* GaIn3PSb3 (space group Pm): DFT-PBEsol average distance d_avg from Sb to the 4 nearest atoms 2.760 Å, average distance d_avg from P to the 4 nearest atoms 2.581 Å
* Bi2Ga3InPSb (space group Cm): DFT-PBE average distance d_avg from Sb to the 4 nearest atoms 2.744 Å, average distance d_avg from Bi to the 4 nearest atoms 2.795 Å